Calculated properties

Na3LiI4 (Pm-3m) by PBEsol (remark: doubtful: the cell and its end members may not have kept one structure) -> energy of mixing from NaI and LiI in the Fm-3m structure 17.66 meV/atom